α-Al2O3, rhenium-on-aluminum substitution, in its lowest form at each charge by DD-r2SCAN (remark: the supercell may bias an open shell's anisotropy; not checked against measurements) -> algebraically smallest eigenvalue of Pij, the elastic dipole tensor, in the -1 charge state with EF at the valence-band edge (positive if the crystal expands) 11.0 eV, P2 (principal elastic dipole components ordered P1 ≤ P2 ≤ P3, positive = expansive), q = -1, EF = E_VBM 21.1 eV, largest principal value of the elastic dipole tensor in charge state -1 with the Fermi level at the VBM (positive for lattice expansion) 21.7 eV
monoclinic HfO2 (P21/c, monoclinic), defect pair of an yttrium-on-hafnium substitution and a magnesium-on-hafnium substitution, in its lowest form at each charge by DFT (r2SCAN) (remark: the pair may not be bound; not checked against measurements) -> algebraically smallest eigenvalue of Pij, the elastic dipole tensor, in the -3 charge state with EF at the valence-band edge (positive if the crystal expands) 7.6 eV, P2 (principal elastic dipole components ordered P1 ≤ P2 ≤ P3, positive = expansive), q = -3, EF = E_VBM 8.6 eV, largest principal value of the elastic dipole tensor in charge state -3 with the Fermi level at the VBM (positive for lattice expansion) 22.6 eV
4H-SiC, defect pair of a scandium-on-silicon substitution and a magnesium-on-silicon substitution, in its lowest form at each charge by hybrid DFT (HSE06) (remark: the spin is unsure; not checked against measurements) -> algebraically smallest eigenvalue of Pij, the elastic dipole tensor, in the +1 charge state with EF at the valence-band edge (positive if the crystal expands) 15.7 eV, P2 (principal elastic dipole components ordered P1 ≤ P2 ≤ P3, positive = expansive), q = +1, EF = E_VBM 28.6 eV, largest principal value of the elastic dipole tensor in charge state +1 with the Fermi level at the VBM (positive for lattice expansion) 29.0 eV
m-ZrO2, defect pair of interstitial fluorine and a strontium-on-zirconium substitution, in its lowest form at each charge by hybrid DFT (HSE06) (remark: not checked against measurements) -> algebraically smallest eigenvalue of Pij, the elastic dipole tensor, in the -3 charge state with EF at the valence-band edge (positive if the crystal expands) 13.3 eV, P2 (principal elastic dipole components ordered P1 ≤ P2 ≤ P3, positive = expansive), q = -3, EF = E_VBM 18.8 eV, largest principal value of the elastic dipole tensor in charge state -3 with the Fermi level at the VBM (positive for lattice expansion) 28.2 eV
Si, defect pair of interstitial fluorine and bismuth on a lattice site, in its lowest form at each charge by DD-r2SCAN (remark: the pair may not be bound) -> algebraically smallest eigenvalue of Pij, the elastic dipole tensor, in the +2 charge state with EF at the valence-band edge (positive if the crystal expands) 13.9 eV, P2 (principal elastic dipole components ordered P1 ≤ P2 ≤ P3, positive = expansive), q = +2, EF = E_VBM 13.9 eV, largest principal value of the elastic dipole tensor in charge state +2 with the Fermi level at the VBM (positive for lattice expansion) 26.0 eV
cubic diamond (C), defect pair of magnesium on a lattice site and germanium on a lattice site, in its lowest form at each charge by hybrid DFT (HSE06) -> lowest eigenvalue of the elastic dipole tensor in charge state 0 (positive for lattice expansion) 16.5 eV, median of the three elastic dipole tensor eigenvalues for the defect with charge 0 (positive when the crystal tends to expand) 67.8 eV, largest principal value of the elastic dipole tensor in charge state 0 (positive for lattice expansion) 67.8 eV
wurtzite AlN (P63mc), Y on Al's site next to Zr on Al's site, in its lowest form at each charge by DD-r2SCAN (remark: not checked against measurements) -> algebraically smallest eigenvalue of Pij, the elastic dipole tensor, in the +1 charge state with EF at the valence-band edge (positive if the crystal expands) 26.5 eV, P2 (principal elastic dipole components ordered P1 ≤ P2 ≤ P3, positive = expansive), q = +1, EF = E_VBM 29.8 eV, largest principal value of the elastic dipole tensor in charge state +1 with the Fermi level at the VBM (positive for lattice expansion) 30.2 eV
quartz (SiO2) (P3221, trigonal), defect pair of interstitial potassium and a carbon-on-oxygen substitution, in its lowest form at each charge by DD-r2SCAN (remark: not checked against measurements) -> algebraically smallest eigenvalue of Pij, the elastic dipole tensor, in the -1 charge state with EF at the valence-band edge (positive if the crystal expands) 4.4 eV, P2 (principal elastic dipole components ordered P1 ≤ P2 ≤ P3, positive = expansive), q = -1, EF = E_VBM 5.0 eV, largest principal value of the elastic dipole tensor in charge state -1 with the Fermi level at the VBM (positive for lattice expansion) 10.7 eV
monoclinic Ga2O3, defect pair of a magnesium-on-gallium substitution and a calcium-on-gallium substitution, in its lowest form at each charge by hybrid DFT (HSE06) (remark: the pair may not be bound; not checked against measurements) -> algebraically smallest eigenvalue of Pij, the elastic dipole tensor, in the -2 charge state with EF at the valence-band edge (positive if the crystal expands) 16.4 eV, P2 (principal elastic dipole components ordered P1 ≤ P2 ≤ P3, positive = expansive), q = -2, EF = E_VBM 18.3 eV, largest principal value of the elastic dipole tensor in charge state -2 with the Fermi level at the VBM (positive for lattice expansion) 21.8 eV
GaN, osmium-on-gallium substitution, in its lowest form at each charge by DFT (r2SCAN) (remark: not checked against measurements) -> algebraically smallest eigenvalue of Pij, the elastic dipole tensor, in the +1 charge state with EF at the valence-band edge (positive if the crystal expands) 1.7 eV, P2 (principal elastic dipole components ordered P1 ≤ P2 ≤ P3, positive = expansive), q = +1, EF = E_VBM 6.8 eV, largest principal value of the elastic dipole tensor in charge state +1 with the Fermi level at the VBM (positive for lattice expansion) 6.8 eV
cubic Y2O3, defect pair of interstitial oxygen and a hafnium-on-yttrium substitution, in its lowest form at each charge by DFT (r2SCAN) (remark: the supercell may bias an open shell's anisotropy; unreliable, as a carrier is only weakly bound; not checked against measurements) -> algebraically smallest eigenvalue of Pij, the elastic dipole tensor, in the -2 charge state with EF at the valence-band edge (positive if the crystal expands) 0.8 eV, P2 (principal elastic dipole components ordered P1 ≤ P2 ≤ P3, positive = expansive), q = -2, EF = E_VBM 4.4 eV, largest principal value of the elastic dipole tensor in charge state -2 with the Fermi level at the VBM (positive for lattice expansion) 5.0 eV
HfZrO4 (Pc, monoclinic), defect pair of a lanthanum-on-zirconium substitution and a fluorine-on-oxygen substitution, an ordered alloy, in its lowest form at each charge by DD-r2SCAN (remark: not checked against measurements) -> lowest eigenvalue of the elastic dipole tensor in charge state 0 (positive for lattice expansion) 15.3 eV, median of the three elastic dipole tensor eigenvalues for the defect with charge 0 (positive when the crystal tends to expand) 16.3 eV, largest principal value of the elastic dipole tensor in charge state 0 (positive for lattice expansion) 24.0 eV